Simulation summary

Crystal & Symmetry & System & Method & Result & experiment \\
\hline
ordered Ga$_{0.6}$Al$_{0.4}$P$_{0.8}$Sb$_{0.2}$ & Cm, no. 8 & - & LDA & computed largest energy gap near the Fermi level 0.783 eV; computed E$_{gap}$ (HOMO-LUMO) 0.783 eV & - \\
AgScP$_{2}$O$_{7}$ & C2, no. 5 & As substituting for P, substituted fraction x = 1/6 & DD-PBE0 & computed largest energy gap near the Fermi level 5.936 eV; computed E$_{gap}$ (HOMO-LUMO) 5.936 eV & - \\
HfTiGe2O8 & Pmmm & S substituting for O (next to 1 Ge and 2 Ti), 12.5% S & HSE06 & computed largest energy gap near the Fermi level 0.706 eV; computed E$_{gap}$ (HOMO-LUMO) 0.706 eV & - \\
magnesium tetraphosphide & P2$_{1}$/c, no. 14 & - & HSE06 & computed largest energy gap near the Fermi level 1.182 eV; computed E$_{gap}$ (HOMO-LUMO) 1.182 eV & - \\
LaBi$_{2}$AlO$_{6}$ (lanthanum bismuth aluminum oxide) & R3 & - & r2SCAN & computed largest energy gap near the Fermi level 3.246 eV; computed E$_{gap}$ (HOMO-LUMO) 3.246 eV & - \\
WMoS4 & - & neutral Mo vacancy in a sheet, 24-atom cell & HSE06 & computed largest energy gap near the Fermi level 0.735 eV; computed E$_{gap}$ (HOMO-LUMO) 0.667 eV & - \\
Pb$_{2}$K$_{2}$O$_{3}$ & I2$_{1}$3, no. 199 & - & LDA & computed largest energy gap near the Fermi level 1.568 eV; computed E$_{gap}$ (HOMO-LUMO) 1.568 eV & - \\
rubidium hexatitanate & C2/m, no. 12 & - & HSE06 & computed largest energy gap near the Fermi level 4.359 eV; computed E$_{gap}$ (HOMO-LUMO) 4.359 eV & - \\
Zn$_{2}$Ag$_{2}$TeO$_{6}$ & C2/m, no. 12 & Cd substituting for Zn, substituted fraction x = 1/8 & r2SCAN+SOC & computed largest energy gap near the Fermi level 1.054 eV; computed E$_{gap}$ (HOMO-LUMO) 1.054 eV & - \\
In2S3 & I41/amd & Ga substituting for In (site 1 of 3), 1 in 16 & DSH & computed largest energy gap near the Fermi level 2.129 eV; computed E$_{gap}$ (HOMO-LUMO) 2.129 eV & undoped In2S3 (β, I41/amd): band gap 2.1 eV (indirect) \\
AgLaBaS$_{3}$ & P2$_{1}$/m, no. 11 & neutral S antisite on the Ag site, simulation box of 24 atoms & DD-RSH-CAM & computed largest energy gap near the Fermi level 1.260 eV; computed E$_{gap}$ (HOMO-LUMO) 1.213 eV; net spin magnetization integrated over the cell 1 Bohr magnetons; largest single-site spin moment (m$_{max}$) 0.305 Bohr magnetons & - \\
Zn$_{3}$Cd$_{3}$S$_{5}$Se & P1, no. 1 & - & LDA & computed largest energy gap near the Fermi level 0.795 eV; computed E$_{gap}$ (HOMO-LUMO) 0.795 eV & - \\
TaRhO$_{4}$ & P2/c, no. 13 & - & HSE06 & computed largest energy gap near the Fermi level 2.294 eV; computed E$_{gap}$ (HOMO-LUMO) 2.294 eV & - \\
Al$_{4}$Ga$_{4}$N$_{7}$P & Cm, no. 8 & neutral P antisite on the Ga site (site 3 of 4), simulation box of 32 atoms & optB88-vdW & computed largest energy gap near the Fermi level 0.222 eV; computed E$_{gap}$ (HOMO-LUMO) 0.222 eV & - \\
Zn$_{6}$CdS$_{7}$ & R3m, no. 160 & Se substituting for S (site 4 of 7), substituted fraction x = 1/21 & r2SCAN & computed largest energy gap near the Fermi level 2.140 eV; computed E$_{gap}$ (HOMO-LUMO) 2.140 eV & - \\
CuNaS & P6$_{3}$/mmc, no. 194 & neutral Na antisite on the Cu site, simulation box of 24 atoms & r2SCAN & computed largest energy gap near the Fermi level 0.862 eV; computed E$_{gap}$ (HOMO-LUMO) 0.862 eV & - \\